DFT results

| Formula | Space group | System | Theory | Remark | Result |
|---|---|---|---|---|---|
| silanol-terminated SiO₂ (α-cristobalite, (101) face) with 4.9 single ≡Si–OH sites per nm² | - | Cl atom (in Cl3H2HfO3Ti; bonded to Ti; accepting an H bond from O; one of 3 alike) of the adsorbed product of the step Hf-O-H* + TiCl4 → Hf-O-TiCl3* + HCl (earlier: HfCl4 binds at O-H and loses Cl as HCl, then H2O replaces the grafted group's Cl with OH, releasing HCl (three times)), areal coverage of 0.61 per square nanometer | r²SCAN ΔSCF on r²SCAN+rVV10 geometries | its lab check passed, but had no case like this; the product may have lower forms | Cl 2p3/2 core-level binding energy (CLBE, from the surface's pre-adsorption vacuum level, aligned to one measured peak) 204.48 eV |
| wurtzite CoO(0001) with 5.7 bridging OH per nm² (a model of cobalt's native oxide) | - | reaction Ru(tmm)(CO)3 → Ru(tmm)(CO)2* + CO (Ru(tmm)(CO)3 = tricarbonyl(trimethylenemethane)ruthenium) at a full inhibitor layer of acetic acid (bound by AcOH + OH* → C2H3O2* + H2O; 5.7 per nm²), less one molecule per cell,, 1.40 nm² cell, gas at 10 Pa | transition-state theory on rev-vdW-DF2//r²SCAN+rVV10 | not checked against measurements; this method nearly closes the oxide's gap; with estimated vibrations | log10 of net reaction events per site per second at 150 °C, disregarding competing reactions -21.1; log10 of net reaction events per site per second at 250 °C, disregarding competing reactions -17.2; log10 of net reaction events per site per second at 350 °C, disregarding competing reactions -14.5 |
| gas-phase reaction AuMe3(PH3) → AuMe3 + PH3 | - | - | a collision-limit estimate on PBE0-D3(BJ) | not checked against measurements | common logarithm of an upper bound on the high-pressure-limit rate constant in s⁻¹ at 200 °C 4.3; common logarithm of an upper bound on the high-pressure-limit rate constant in s⁻¹ at 300 °C 6.6; common logarithm of an upper bound on the high-pressure-limit rate constant in s⁻¹ at 400 °C 8.2 |
| H-passivated Ge(100)-2×1 surface (one H per dimer atom) relative to amorphous SiO₂ with 4.1 OH groups per nm² | - | initial uptake of Ge2H6 with no inhibitor, under 10 Pa of precursor | transition-state theory on rev-vdW-DF2//r²SCAN+rVV10 (no better than guessing on published processes) | this method missed its lab check on sticking probabilities; first steps on ideal surfaces, not a film's selectivity; one patch of a glass that a learned potential made; the slab has a lower form; this approach missed its lab check on selectivity; uptake on H-terminated Ge may be too low | log10 of the uptake rate on H-terminated Ge normalized to that on SiO₂ at 400 °C 0.2; log10 of the uptake rate on H-terminated Ge normalized to that on SiO₂ at 500 °C 0.3; log10 of the uptake rate on H-terminated Ge normalized to that on SiO₂ at 600 °C 0.3 |
| c-boron monophosphide | - | substitutional Zr on the B site, off-centre Zr configuration, q = +1, n_def = 1 × 10^20 cm^-3, phonon–electron scattering omitted | HSE06 (partly with r²SCAN force constants) + T-matrix and Boltzmann transport | the same calculation in r2SCAN missed its lab check on dopants that give free carriers; from a small supercell, whose images affect the defect strongly | average phonon-defect scattering rate at 1.5 THz due to the mass difference only 0.26 ns⁻¹; average phonon-defect scattering rate at 2 THz due to the mass difference only 0.95 ns⁻¹; average phonon-defect scattering rate at 3 THz due to the mass difference only 7.8 ns⁻¹; average phonon-defect scattering rate at 4 THz due to the mass difference only 62 ns⁻¹; average phonon-defect scattering rate at 6 THz due to the mass difference only 200 ns⁻¹; average phonon-defect scattering rate at 8 THz due to the mass difference only 81 ns⁻¹ |
| dissociation of gaseous CoBr(CO)₂ into CoBr(CO) and CO | - | - | B2GP-PLYP-D3(BJ)//ωB97X-D3(BJ) | not checked against measurements | ΔE_diss(0 K) 0.94 eV |
| stack of α-In2Se3-type In2S3 (fourfold side down), α-In2Se3-type In2S3 (fourfold side up) and α-In2Se3-type In2S3 (fourfold side up) (bottom to top) in AbBcA BaCcB CbAaC stacking | - | stacking sequence read from the bottom up, capital letters denote anions | r²SCAN+rVV10 | not checked against measurements; rough, as the gap is nearly or fully closed | interlayer spacing between layers 1 and 2 from the bottom (nearest atomic planes) 2.975 angstrom; interlayer spacing between layers 2 and 3 from the bottom (nearest atomic planes) 3.028 angstrom |
| clean MgO(100) surface with an adsorbed W_6 cluster | - | unreacted adsorbed state | PBEsol | the same calculation in r2SCAN+rVV10 missed its lab check; the flat form isn't level | energy of the heaped or upright form less the flat-lying form -2.39 eV |
| cluster of 2 Nb atoms on a MoS₂ monolayer | - | best structure from the search, no reaction with the substrate | HSE06+D3(BJ)//r²SCAN+rVV10 | the same calculation in r2SCAN+rVV10 missed its lab check | binding energy per atom relative to isolated adatoms (positive = bound) 0.88 eV; energy to remove one atom from the cluster as an isolated adatom 1.76 eV; per-atom atomisation energy of the adsorbed cluster into gas-phase atoms, leaving the clean slab 3.73 eV |
| polar o-phase (Pca21) Hf₀.₅Zr₀.₅O₂ (110) film with 8 layers of metal ions and vacuum on both sides | - | polar along c, Hf and Zr ordered in alternate layers, after adsorption of 1 HCl on each face of the 37 Å² cell | PBEsol on r²SCAN+rVV10 geometries | not checked against measurements; sensitive to the arrangement of H | abs(E_vac(top face) − E_vac(bottom face)) 0.00 eV |
| transition structure for OsO₂(HCOO)(OH) formation by gas-phase addition of HCHO to OsO₄ | - | on the singlet potential energy surface | ωB97X-D3(BJ) | - | length of the breaking H–C bond 1.30 angstrom; Mayer bond order of the breaking H–C bond 0.55; distance between the H and O atoms of the bond being made 1.29 angstrom; Mayer bond order of the incipient H···O bond 0.40; distance between the C and O atoms of the bond being made 2.03 angstrom; Mayer bond order of the incipient C···O bond 0.28 |
| wurtzite AlN with Y on 16.7% of the cation sites | - | (0001) film at 0% biaxial strain, one quasi-random Al40Y8N48 cell | PBEsol | not checked against measurements | open-circuit longitudinal sound velocity along the c axis 8.97 km/s |
| molecular H₂ trapped interstitially in an amorphous In/Ga/Zn oxide, In:Ga:Zn = 1:4:1 | - | Fermi level at the CBM, referenced to gas-phase H₂ | HSE06 | a learned potential made the glass; not checked against measurements | site-to-site scatter (one standard deviation) of formation energies beside voids, with H₂ remaining whole in charge state 0 0.09 eV |
| hydrolytic cleavage of the germanium–silicon bond of the SiGe model compound Ge(OH)₂F-SiH₃ by H2O in an aqueous medium | - | associative mechanism, in pure water, 3 extra water molecules treated explicitly | LC-ωPBE-D3(BJ)/SMD//B3LYP-D4 | this method missed its lab check; in ωB97M-V/SMD it lies below a neighboring minimum, so is no barrier from that side | ΔG_TS2 relative to the free reactants (Ge-Si breaking, T = 25 °C) 187.4 kJ/mol |
| adlayer of TiCp on N/Ti-terminated TiN(100) | - | supercell area of 1.34 nm² | rev-vdW-DF2 | not checked against measurements; lies above a mixture of thinner and denser layers in rev-vdW-DF2 | mean energy of formation per adsorbate from Ti(s), CH₄(g) and H₂(g) at 1.5 per nm² 4.56 eV |
| orthorhombic YZn₃ | No. 62 | at the r2SCAN equilibrium geometry, lattice constants ordered b < a < c | r²SCAN+SOC | - | ρ₀λ product along a (constant mean free path approximation) 16.6 ×10⁻¹⁶ Ω m²; ρ₀λ product along b (constant mean free path approximation) 14.1 ×10⁻¹⁶ Ω m²; ρλ along the c axis at constant λ 24.7 ×10⁻¹⁶ Ω m²; constant-mean-free-path ρλ (harmonic mean over the three principal axes) 17.5 ×10⁻¹⁶ Ω m² |
| hexagonal tantalum(III) nitride | No. 187 | WC-type, equibiaxial tensile strain in the (0001) plane, relaxed along the plane normal | r2SCAN | not checked against measurements; in r2SCAN an instability sets in before the peak | theoretical biaxial strength at the first true-stress peak 69.5 GPa; nominal equibiaxial strain at the stress maximum 22 %; ideal strength normalized by the biaxial modulus 0.083 |
| amorphous HfO2 with 6.7 OH per nm² | - | O atom (in C5H9O2; bonded to C, and to Hf of the surface; one of 2 alike) of reacted tBuCOOH (split into C5H9O2 (on Hf) and H (on O)), coverage 0.84 per nm² | r²SCAN+rVV10 | one small patch, and a learned potential made the glass; other products may be lower | O-C bond distance 1.27 angstrom; interatomic distance of the O-Hf bond (adsorbate to substrate) 2.26 angstrom; perpendicular height above the outermost heavy atom of the adsorbate-free substrate -1.3 angstrom |
| β-Si3N4(0001) with 6.0 NH2 and 6.0 NH per nm² | - | Xe atom (no bond to the surface) of reacted XeF2 (split into Xe (with no bond to the surface), F (with no bond to the surface) and F (on Si)), coverage 0.67 per nm² | PBEsol ΔSCF on r²SCAN+rVV10 geometries | not checked against measurements; other products may be lower | XPS chemical shift of Xe 3d5/2 vs. Xe bonded to 2 F in XeF₂(g) -5.20 eV |
| perovskite SrTiO₃ supercell of 8 formula units with 1 Ti replaced by Ga and another 1 by Nb | - | lowest-energy configuration found, zero stress, space group P1, pseudocubic axes with a ≤ b ≤ c | LDA | not checked against measurements; omits the quantum motion that keeps real SrTiO3 non-polar; includes local shifts around the defects | polar displacement parallel to a averaged over titanium sites 0.023 angstrom; mean polar off-centring of titanium along the b axis 0.021 angstrom; average c-axis polar displacement of titanium atoms 0.003 angstrom |
| 4H-carborundum | - | substitutional Cu on the Si site, 4H polytype, charge -1, spin 1, on the hexagonal site of Si, about C3v symmetry, nucleus: C with 4 Si at 1.88 to 1.89 Å, 4.8 Å from the atom with the most spin, mean of 3 alike | PBEsol on HSE06 geometries | not fully relaxed | isotropic ¹³C hyperfine coupling constant 2.32 MHz; anisotropic ¹³C HFC A_aniso (A∥ = A_iso + 2A_aniso) 1.03 MHz; net spin within the atom's Voronoi cell 0.018 electrons |
| gaseous VS | - | name: vanadium monosulfide | ωB97M-V//ωB97X-D3(BJ) | spin-contaminated | energy of the relaxed cation relative to the cation at the neutral geometry -0.02 eV |
| GaAs (F-43m) with Zn on 3.12% of the Ga sites (6.9×10²⁰ cm⁻³) | - | periodic array of neutral dopants, at the undoped r2SCAN lattice, no spin-orbit coupling | r2SCAN | the same calculation in HSE06 missed its lab check | ΔEBM (pristine host, rigid-band model, equal hole density) 0.417 eV; Drude effective mass for an equal density of holes in the rigid bands of the undoped host 0.409 m_0; unscreened ħω_p (undoped host, rigid bands, same hole concentration) 1.52 eV |
| transfer of one hydrogen atom from SiH₂Cl₂* to the surface, leaving SiHCl₂*, on Ni/Si-terminated NiSi(111) with Si preadsorbed at an areal density of 2.6 nm⁻² | - | supercell area of 1.16 nm² | harmonic transition-state theory on RPBE//rev-vdW-DF2 | - | lg(k_rev/s⁻¹) at 300 °C, site-normalised, unit coverages 1.6; log10 of the fraction of gas-phase collisions with the surface that lead to reaction at 300 °C -10.4 |